Calculated properties

formula, method, remark, "E_th (thermochemical, 0 K) [eV]"
the gas-phase dissociative electron attachment e⁻ + SeCl2 → SeCl + Cl⁻, B2GP-PLYP-D3(BJ)//ωB97X-D3(BJ), not checked against measurements, -1.12